a-InGaZnO4 model prepared by cooling at 270 K/ps, Ga atom (bonded to 4 O; 3.00 Å from the defect) at interstitial H (charge -1; as H on metal; nearest metals Zn at 1.7 Å, In at 1.9 Å, Zn at 2.6 Å, Ga at 2.8 Å and Ga at 3.0 Å) | HSE06 on r2SCAN geometries (remark: such values missed their lab check; a learned potential made the glass; usually not the lowest form at this charge) | ⁷¹Ga QCC (C_Q): 20.1 MHz